First-principles data

Cu2NCl (space group C2) was studied in GGA-PBEsol, where its volume equals 14.2 Å³ per atom.
Sc3InN4 (space group R-3m) was studied in HSE06+D3(BJ), where its theoretical band gap equals 1.72 eV.
rhombohedral MnInGaO4 (space group R3m) was studied in r²SCAN (remark: not the ground state), where its magnetic moment equals 0.71 μB per atom.
Within GFN1-xTB (tight binding), orthorhombic ordered W0.25Mo0.75Se2 (space group Pmm2) (biaxially strained by +1.5% in the (010) plane, cell otherwise fixed) (remark: doubtful: it relaxed to a cell whose proportions differ from the given one's by over 8%) is found to have a theoretical smallest direct gap of 1.099 eV.